[hybrid DFT (HSE06)] In4GeSb2Te in I-42m: computed band gap = 0.3 eV
[DD-r2SCANH] orthorhombic SO2Cl2 in Fdd2, No. 43, at 4 gigapascals: computed band gap = 7.4 eV
[HISS] monoclinic Ga4AlAs3N2 in C2, No. 5, at 16 gigapascals: computed band gap = 1.8 eV
[DFT (r2SCAN)] NaO in P63/mmc, at 3 GPa: computed band gap = 2.6 eV
[DFT (r2SCAN)] rhombohedral Y6BiO12 in R-3, No. 148, under uniaxial strain of -0.8% in the [0001] direction: computed band gap = 0.0 eV
[HSEsol] zincblende HgTe, +2% axial strain along [111] at fixed cross-section: computed band gap = 0.0 eV [experiment: unstrained HgTe (zincblende, F-43m): band gap 0.0 eV (298 K, zero-gap, direct)]
[hybrid DFT (HSE06)] Sc3GaInN5 in Imm2: computed band gap = 2.1 eV
[DFT (PBEsol)] cubic WTa in Fd-3m, No. 227: computed band gap = 0.0 eV
[HSEsol] cubic Si in Ia-3, No. 206: computed band gap = 0.0 eV [experiment: band gap 0.03 eV (BC8, direct)]
[HSE03] BaSnZnSb2 in Cmc21: computed band gap = 0.0 eV
[HSE12] MoN in P63/mmc, -0.75% uniaxial strain along [0001]: computed band gap = 0.0 eV [experiment: unstrained MoN (phase not stated): band gap 0 eV (a metal, no gap)]
[hybrid DFT (HSE06)] RbLaTl2I6 in R3: computed band gap = 3.9 eV